Simulation summary

ordered Sc₀.₅In₀.₅N (space group R3̄m) | WC | average electron effective mass: 0.70 mₑ
pre-perovskite TiPbO₃, ε_biax = -1.5% in the (110) plane | r2SCAN | average electron effective mass: 1.16 mₑ